DFT results

monoclinic Si₃GeC₄ (Cm), Cm ordered phase, 33% dissimilar pairs by DFT-PBEsol -> energy relative to the Cm ordering with 42% unlike pairs -1.002 meV per atom